DFT results

## gas-phase reaction Ti(OEt)4 → Ti(OEt)3 + OEt
a collision-limit estimate on CCSD(T)//PBE0-D3(BJ) results
remark: not checked against measurements
maximum possible log10 k∞ at 200 °C, k∞ in s⁻¹: -23.7
maximum possible log10 k∞ at 300 °C, k∞ in s⁻¹: -15.8
maximum possible log10 k∞ at 400 °C, k∞ in s⁻¹: -10.3

## gas-phase reaction Rh(acac)(cod) → Rh(acac) + cod, acac: acetylacetonato, cod: 1,5-cyclooctadiene
a collision-limit estimate on ωB97M(2)//PBE0-D3(BJ) results
remark: not checked against measurements; a ground state's spin is unsure
maximum possible log10 k∞ at 200 °C, k∞ in s⁻¹: -23.4
maximum possible log10 k∞ at 300 °C, k∞ in s⁻¹: -15.7
maximum possible log10 k∞ at 400 °C, k∞ in s⁻¹: -10.3

## gas-phase reaction AlMe2(SiH3) → AlMe(SiH3) + Me
a collision-limit estimate on r2SCAN-D4//PBE0-D3(BJ) results
remark: not checked against measurements
maximum possible log10 k∞ at 200 °C, k∞ in s⁻¹: -16.5
maximum possible log10 k∞ at 300 °C, k∞ in s⁻¹: -10.5
maximum possible log10 k∞ at 400 °C, k∞ in s⁻¹: -6.3

## gas-phase reaction Y(iBu)Cl2 → YCl2 + iBu
a collision-limit estimate on ωB97M-V//PBE0-D3(BJ) results
remark: not checked against measurements
maximum possible log10 k∞ at 200 °C, k∞ in s⁻¹: -12.4
maximum possible log10 k∞ at 300 °C, k∞ in s⁻¹: -6.8
maximum possible log10 k∞ at 400 °C, k∞ in s⁻¹: -2.8

## gas-phase reaction W(CO)5(N2) → W(CO)4(N2) + CO
a collision-limit estimate on ωB97M-V//PBE0-D3(BJ) results
remark: not checked against measurements
maximum possible log10 k∞ at 200 °C, k∞ in s⁻¹: -1.1
maximum possible log10 k∞ at 300 °C, k∞ in s⁻¹: 2.3
maximum possible log10 k∞ at 400 °C, k∞ in s⁻¹: 4.7

## gas-phase reaction SnEt4 → SnEt3 + Et
a collision-limit estimate on PBE0-D3(BJ) results
remark: not checked against measurements
maximum possible log10 k∞ at 200 °C, k∞ in s⁻¹: -8.3
maximum possible log10 k∞ at 300 °C, k∞ in s⁻¹: -3.3
maximum possible log10 k∞ at 400 °C, k∞ in s⁻¹: 0.2

## gas-phase reaction InMe2(NEtMe) → InMe(NEtMe) + Me
a collision-limit estimate on ωB97M-V//PBE0-D3(BJ) results
remark: not checked against measurements
maximum possible log10 k∞ at 200 °C, k∞ in s⁻¹: -12.1
maximum possible log10 k∞ at 300 °C, k∞ in s⁻¹: -6.9
maximum possible log10 k∞ at 400 °C, k∞ in s⁻¹: -3.2

## gas-phase reaction ReO3(OiPr) → ReO3 + OiPr
a collision-limit estimate on r2SCAN-D4//PBE0-D3(BJ) results
remark: not checked against measurements
maximum possible log10 k∞ at 200 °C, k∞ in s⁻¹: -26.5
maximum possible log10 k∞ at 300 °C, k∞ in s⁻¹: -18.5
maximum possible log10 k∞ at 400 °C, k∞ in s⁻¹: -12.8

## gas-phase reaction GaF2Cl → GaFCl + F
a collision-limit estimate on r2SCAN-D4//PBE0-D3(BJ) results
remark: not checked against measurements
maximum possible log10 k∞ at 200 °C, k∞ in s⁻¹: -37.2
maximum possible log10 k∞ at 300 °C, k∞ in s⁻¹: -27.7
maximum possible log10 k∞ at 400 °C, k∞ in s⁻¹: -21.0

## the gas-phase reaction AlCl2(Me-amd) → AlCl2 + Me-amd, Me-amd: N,N'-dimethylacetamidinato
a collision-limit estimate on r2SCAN-D4//PBE0-D3(BJ) results
remark: not checked against measurements
maximum possible log10 k∞ at 200 °C, k∞ in s⁻¹: -34.2
maximum possible log10 k∞ at 300 °C, k∞ in s⁻¹: -24.7
maximum possible log10 k∞ at 400 °C, k∞ in s⁻¹: -18.1

## the gas-phase reaction HfCl3(NEt2) → HfCl3 + NEt2
a collision-limit estimate on ωB97M-V//PBE0-D3(BJ) results
remark: not checked against measurements
maximum possible log10 k∞ at 200 °C, k∞ in s⁻¹: -24.7
maximum possible log10 k∞ at 300 °C, k∞ in s⁻¹: -17.0
maximum possible log10 k∞ at 400 °C, k∞ in s⁻¹: -11.7

## the gas-phase reaction ReF → Re + F
a collision-limit estimate on CCSD(T)//PBE0-D3(BJ) results
remark: not checked against measurements; a ground state's spin is unsure
maximum possible log10 k∞ at 200 °C, k∞ in s⁻¹: -28.2
maximum possible log10 k∞ at 300 °C, k∞ in s⁻¹: -20.7
maximum possible log10 k∞ at 400 °C, k∞ in s⁻¹: -15.4

## gas-phase reaction Al(guan)3 → Al(guan)2 + guan, guan: N,N'-diisopropyl-2-dimethylamidoguanidinato
a collision-limit estimate on PBE0-D3(BJ) results
remark: not checked against measurements
maximum possible log10 k∞ at 200 °C, k∞ in s⁻¹: -22.1
maximum possible log10 k∞ at 300 °C, k∞ in s⁻¹: -14.3
maximum possible log10 k∞ at 400 °C, k∞ in s⁻¹: -8.8

## the gas-phase reaction V(OtBu)4 → V(OtBu)3 + OtBu
a collision-limit estimate on r2SCAN-D4//PBE0-D3(BJ) results
remark: not checked against measurements
maximum possible log10 k∞ at 200 °C, k∞ in s⁻¹: -18.7
maximum possible log10 k∞ at 300 °C, k∞ in s⁻¹: -11.6
maximum possible log10 k∞ at 400 °C, k∞ in s⁻¹: -6.5

## the gas-phase reaction W(PF3)4 → W(PF3)3 + PF3
a collision-limit estimate on CCSD(T)//PBE0-D3(BJ) results
remark: not checked against measurements
maximum possible log10 k∞ at 200 °C, k∞ in s⁻¹: 0.5
maximum possible log10 k∞ at 300 °C, k∞ in s⁻¹: 3.7
maximum possible log10 k∞ at 400 °C, k∞ in s⁻¹: 6.0

## gas-phase reaction LaBr3 → LaBr2 + Br
a collision-limit estimate on ωB97M-V//PBE0-D3(BJ) results
remark: not checked against measurements
maximum possible log10 k∞ at 200 °C, k∞ in s⁻¹: -33.4
maximum possible log10 k∞ at 300 °C, k∞ in s⁻¹: -24.6
maximum possible log10 k∞ at 400 °C, k∞ in s⁻¹: -18.4

## gas-phase reaction Ge(acnac)2 → Ge(acnac) + acnac, acnac: 4-methylamino-3-penten-2-onato
a collision-limit estimate on ωB97M-V//PBE0-D3(BJ) results
remark: not checked against measurements
maximum possible log10 k∞ at 200 °C, k∞ in s⁻¹: -12.3
maximum possible log10 k∞ at 300 °C, k∞ in s⁻¹: -6.5
maximum possible log10 k∞ at 400 °C, k∞ in s⁻¹: -2.4

## gas-phase reaction [GaH2(NMe2)]2 → 2 GaH2(NMe2)
a collision-limit estimate on PBE0-D3(BJ) results
remark: not checked against measurements
maximum possible log10 k∞ at 200 °C, k∞ in s⁻¹: -0.8
maximum possible log10 k∞ at 300 °C, k∞ in s⁻¹: 2.7
maximum possible log10 k∞ at 400 °C, k∞ in s⁻¹: 5.1

## gas-phase reaction AlH2I → AlHI + H
a collision-limit estimate on CCSD(T)//PBE0-D3(BJ) results
remark: not checked against measurements
maximum possible log10 k∞ at 200 °C, k∞ in s⁻¹: -21.3
maximum possible log10 k∞ at 300 °C, k∞ in s⁻¹: -14.7
maximum possible log10 k∞ at 400 °C, k∞ in s⁻¹: -10.0

## gas-phase reaction P(iPr)3 → P(iPr)2 + iPr
a collision-limit estimate on ωB97M-V//PBE0-D3(BJ) results
remark: not checked against measurements
maximum possible log10 k∞ at 200 °C, k∞ in s⁻¹: -10.0
maximum possible log10 k∞ at 300 °C, k∞ in s⁻¹: -4.6
maximum possible log10 k∞ at 400 °C, k∞ in s⁻¹: -0.9

## gas-phase reaction Ir(MeCp)(cod) → Ir(MeCp) + cod, cod: 1,5-cyclooctadiene
a collision-limit estimate on CCSD(T)//PBE0-D3(BJ) results
remark: not checked against measurements
maximum possible log10 k∞ at 200 °C, k∞ in s⁻¹: -34.5
maximum possible log10 k∞ at 300 °C, k∞ in s⁻¹: -24.7
maximum possible log10 k∞ at 400 °C, k∞ in s⁻¹: -17.8

## gas-phase reaction LaCp2Ph → LaCp2 + Ph
a collision-limit estimate on ωB97M-V//PBE0-D3(BJ) results
remark: not checked against measurements
maximum possible log10 k∞ at 200 °C, k∞ in s⁻¹: -19.0
maximum possible log10 k∞ at 300 °C, k∞ in s⁻¹: -12.4
maximum possible log10 k∞ at 400 °C, k∞ in s⁻¹: -7.9

## gas-phase reaction Mn(MeCp)2 → Mn(MeCp) + MeCp
a collision-limit estimate on ωB97M-V//PBE0-D3(BJ) results
remark: not checked against measurements; a ground state's spin is unsure
maximum possible log10 k∞ at 200 °C, k∞ in s⁻¹: -11.1
maximum possible log10 k∞ at 300 °C, k∞ in s⁻¹: -5.3
maximum possible log10 k∞ at 400 °C, k∞ in s⁻¹: -1.3

## gas-phase reaction BMe2Br → BMeBr + Me
a collision-limit estimate on ωB97M-V//PBE0-D3(BJ) results
remark: not checked against measurements
maximum possible log10 k∞ at 200 °C, k∞ in s⁻¹: -30.6
maximum possible log10 k∞ at 300 °C, k∞ in s⁻¹: -22.0
maximum possible log10 k∞ at 400 °C, k∞ in s⁻¹: -16.0